Calculated properties

compound & symmetry & system & method & remark & surface energy [J/m²] \\
\hline
B5 Y2(111) surface & P2$_{1}$/c, No. 14 & - & DFT-r2SCAN & - & 1.60 \\
B2 C1 Ti2(20-23) surface & P6$_{3}$/mmc, No. 194 & - & DFT-PBEsol & - & 3.63 \\
ordered Hf$_{0.5}$Ti$_{0.5}$NiGe(100) surface & P-4m2, No. 115 & nonmagnetic calculation & DFT-r2SCAN & may be polar & 2.35 \\
As1 Fe2 Mn2 Se2(001) surface & P2$_{1}$/m, No. 11 & - & DFT-r2SCAN & - & 0.37 \\
Co1 Fe2 Pt1(101) surface & P4/mmm, No. 123 & - & DFT-r2SCAN & - & 2.24 \\
Mn5SiB2 & I4/mcm & (001) surface & DFT-r2SCAN & - & 2.12 \\
Bi2 Cs3 O12 V3(11-20) surface & P6$_{3}$, No. 173 & - & DFT-r2SCAN & - & 0.16 \\
KTaO2F & P3121 & (11-22) surface & DFT-r2SCAN & - & 0.73 \\